DFT results

Formula; Symmetry; System; Method; Work function Φ [eV]
CaPd2Cu3 (20-21) surface; P6/mmm; -; DFT (r2SCAN); 3.77
BaPd2PbAs; I4/mmm; (112) surface; DFT (r2SCAN); 3.56
ErFeRu (110) surface; Imma; -; r2SCAN+rVV10; 3.60
Zr3CAs (010) surface; Cmcm; -; DFT (r2SCAN); 4.29
TaW3; Fm-3m; (331) surface; DFT (r2SCAN); 4.41
Ba2RhAg (0001) surface; P63/mmc; -; r2SCAN+rVV10; 2.52
Ti2MoPb; P4/mmm; (001) surface; DFT (r2SCAN); 4.40
CoCdIn2 (111) surface; P42/mnm; non-spin-polarized; RPBE; 3.99
WMo8; I4/mmm; (301) surface; DFT (r2SCAN); 4.55
Ni2MnGa; Fm-3m; (331) surface; DFT (r2SCAN); 4.37
HoIn; Pm-3m; (111) surface; DFT (r2SCAN); 3.74
V6CoPd (211) surface; Pm-3; -; DFT (r2SCAN); 4.02
MgCu3Au4 (100) surface; I4/mmm; -; DFT (r2SCAN); 4.59
Mn2Pd3 (001) surface; I4/mmm; -; DFT (r2SCAN); 4.60
SrCo2Al9; P6/mmm; (20-21) surface, no spin; DFT (r2SCAN); 4.19
ZrPtSi (210) surface; Pnma; -; DFT (r2SCAN); 4.32